Computed values

When Sn₃Cu₂Ag₂Pd₅ (space group Imm2, #44) (uniaxial strain ε = +2.4% along [001]) is calculated with r2SCAN, the a is 3.969 angstrom, the unit-cell edge length b is 11.80 angstrom, the unit-cell parameter c is 8.399 angstrom, the mass per unit volume is 10.39 g/cm³, the average nearest-neighbor distance ⟨d_NN⟩ is 2.715 angstrom and the d_min(Ag–first shell) is 2.728 angstrom. We ran r2SCAN on In₇NAs₆ (space group R3m, #160) (biaxially strained by +0.8% in the (0001) plane) and found that its a is 4.252 angstrom, its unit-cell parameter c is 72.04 angstrom, its mass per unit volume is 5.597 g/cm³, its average nearest-neighbor distance ⟨d_NN⟩ is 2.548 angstrom, its d_min(N–first shell) is 2.165 angstrom and its longest N bond length in the first coordination shell is 2.165 angstrom. When PbSnBeMgAs₄ (space group C2, #5) is calculated with HSE06, the a is 8.253 angstrom, the unit-cell edge length b is 11.85 angstrom, the unit-cell parameter c is 13.05 angstrom, the mass per unit volume is 5.418 g/cm³, the average nearest-neighbor distance ⟨d_NN⟩ is 2.413 angstrom and the conventional-cell β is 108.4 degrees. We ran r2SCAN on CuRhCa₃ (space group P2₁/m, #11) (biaxially strained by -0.8% in the (100) plane) and found that its a is 7.792 angstrom, its unit-cell edge length b is 4.223 angstrom, its unit-cell parameter c is 8.082 angstrom, its mass per unit volume is 3.884 g/cm³, its average nearest-neighbor distance ⟨d_NN⟩ is 2.826 angstrom and its d_min(Cu–first shell) is 2.334 angstrom. When Zr₂HfS₅Te (space group P1, #1) (biaxially strained by +2% in the (001) plane) is calculated with HSE06+D3, the a is 6.529 angstrom, the unit-cell edge length b is 6.531 angstrom, the unit-cell parameter c is 7.311 angstrom, the mass per unit volume is 4.655 g/cm³, the average nearest-neighbor distance ⟨d_NN⟩ is 2.590 angstrom and the d_min(Hf–first shell) is 2.540 angstrom. When dihafnium nitride (Hf₂N) (space group I4₁/amd, #141) (uniaxial strain ε = +1.6% along [110]) is calculated with r2SCAN, the a is 4.466 angstrom, the unit-cell parameter c is 9.339 angstrom, the mass per unit volume is 13.23 g/cm³, the average nearest-neighbor distance ⟨d_NN⟩ is 2.205 angstrom, the d_min(Hf–first shell) is 2.205 angstrom and the longest Hf bond length in the first coordination shell is 2.237 angstrom. We ran HSE06+D3 on Si₂H₄O₂SSe (space group Pc, #7) (at a pressure of 2 GPa) and found that its a is 5.492 angstrom, its unit-cell edge length b is 5.976 angstrom, its unit-cell parameter c is 8.226 angstrom, its mass per unit volume is 2.601 g/cm³, its average nearest-neighbor distance ⟨d_NN⟩ is 1.577 angstrom and its d_min(Si–first shell) is 1.458 angstrom. When ordered Rb₀.₅K₀.₅PbAs (space group P3m1, #156) is calculated with HSE06, the a is 4.307 angstrom, the unit-cell parameter c is 12.95 angstrom, the mass per unit volume is 5.495 g/cm³ and the average nearest-neighbor distance ⟨d_NN⟩ is 2.992 angstrom.